Computed values

Formula; Symmetry; Theory; Remark; Near-Fermi-level density of states (DOS, window half-width ≈ 0.4 eV) [states/eV per atom]
PtScGe; Pnma; HSE; -; 0.309
MgLa14Bi; P4/mmm; mBEEF; -; 1.399
Ti₂Sr₂AsSbOF₂; I4mm; HSEsol; -; 0.244
Au4Cu; I4/mmm; GGA-PBEsol; doubtful; 0.263